Simulation summary

## Zr2WC3 in I4/mmm
GGA-PBE results
DOS near EF (about ±0.2 eV): 0.370 states/eV per atom

## PbSnPBi in R3m
r²SCAN+rVV10 results
theoretical minimum direct energy gap: 0.203 eV

## Ti7NbN8 in C2/m
PET-OMAD-S (machine-learned potential) results
remark: without LO-TO splitting
highest phonon wavenumber at q = 0 (without LO–TO splitting): 621 1/cm

## CaMnBi2 in P4/nmm, -3% equibiaxial strain in (110)
LDA (VWN) results
total magnetic moment per atom: 0.00 μB/atom